First-principles data

When MgPd2Sb (I4/mmm) is calculated with r2SCAN, the bulk modulus is 117 GPa. When In8ZrRu(BO3)10 (P1) is calculated with r2SCAN, the bulk modulus is 176 GPa. When Zn2InO2(BO3) (Pbam) is calculated with r2SCAN, the bulk modulus is 159 GPa. We ran r2SCAN on Ba2HfZrPd4 (P4/mmm) and found that its bulk modulus is 74 GPa.